{"compound": "tungsten germanide W4Ge3", "space_group": "P4/nmm", "method": "r²SCAN", "D_calc [g/cm³]": 14.75, "energy relative to competing phases [meV per atom]": 120, "E_coh [eV per atom]": 6.10, "total density of states (TDOS) at EF [per eV per atom]": 0.31}
{"compound": "Ca2RuIn intermetallic", "space_group": "P4/mmm", "method": "r²SCAN", "D_calc [g/cm³]": 5.23, "E_coh [eV per atom]": 3.22, "total density of states (TDOS) at EF [per eV per atom]": 0.611}